First-principles data

RuBiPb in Fdd2, No. 43
functional: HSE06 hybrid DFT
remark: doubtful: the cell and its end members may not have kept one structure
mixing energy relative to RuBi2 and RuPb2 in the Pnnm structure: 88.13 meV/atom